Task: estimate the r2SCAN+U+rVV10 result for TaFeCl8 (space group Cmcm, no. 63).
Answer: net spin moment 0.00 Bohr magnetons per atom